Crystal, Symmetry, Case, Theory, Result
h-boron nitride, -, "B-site vacancy (V_B), at the measured lattice, charge -2, spin 1/2, about Cs symmetry, nucleus: B with 3 N at 1.40 to 1.49 Å, 1.4 Å from the atom with the most spin, mean of 2 alike", HSE06, ¹¹B nuclear quadrupole coupling eQV_zz/h 3.45 MHz; nuclear quadrupole coupling asymmetry η 0.42; N↑ − N↓ in the atom's Voronoi cell 0.011 electrons; integrated s spin density inside the atomic PAW sphere 0.002 electrons; net p-electron spin within the atom's projector augmented-wave sphere 0.003 electrons
diamond cubic Si, Fd-3m, "B on Si's site next to interstitial Fe, charge +1, spin 2, about Cs symmetry, nucleus: B with 4 Si at 2.10 to 2.17 Å and 1 Fe at 2.17 Å, part of the defect, 2.17 Å from the atom with the most spin", r2SCAN on HSE06 geometries, ¹¹B nuclear quadrupole coupling eQV_zz/h -0.59 MHz; N↑ − N↓ in the atom's Voronoi cell 0.080 electrons